DFT results

[DFT (PBEsol)] CoMnB (space group Pnma, No. 62): modulus of rigidity (G) = 160 GPa, Young's modulus = 398 GPa
[r2SCAN meta-GGA] RuHoB2 (space group Pnma, No. 62): modulus of rigidity (G) = 118 GPa, Young's modulus = 296 GPa
[DFT (PBEsol)] CoMnN2 (space group P-4m2): modulus of rigidity (G) = 65 GPa, Young's modulus = 182 GPa
[r2SCAN meta-GGA] silicon monobromide (space group P-3m1, No. 164): modulus of rigidity (G) = 13 GPa, Young's modulus = 32 GPa
[r2SCAN meta-GGA] TaSiAs (space group P4/nmm, No. 129): modulus of rigidity (G) = 109 GPa, Young's modulus = 269 GPa
[r2SCAN+rVV10] Mn2Ba3As2Te2 (space group R-3m, No. 166): modulus of rigidity (G) = 26 GPa, Young's modulus = 65 GPa
[r2SCAN meta-GGA] Cu4Pd (space group P42/m, No. 84): modulus of rigidity (G) = 52 GPa, Young's modulus = 142 GPa
[r2SCAN meta-GGA] Sr2CrMn2As2O2 (space group I4/mmm): modulus of rigidity (G) = 53 GPa, Young's modulus = 127 GPa